Simulation summary

| Formula | System | Theory | Remark | (+4/+3) charge transition level above the VBM of 4H-SiC [eV] | (+3/+2) charge transition level above the VBM of 4H-SiC [eV] | (+2/+1) charge transition level above the VBM of 4H-SiC [eV] | (+2/0) charge transition level above the VBM of 4H-SiC [eV] |
|---|---|---|---|---|---|---|---|
| B on C's site with added H near the interface of SiO2 on 4H-SiC(11-20) | 2.2 Å into the 4H-SiC from interface 1 | TASK | one site in one model; one charge is only metastable; the passivant doesn't stay bonded at the defect; includes a wider rearrangement of the stack; its depth differs with its charge; the same calculation in HSE06 missed its lab check | -0.26 | -0.40 | -0.60 | -0.26 |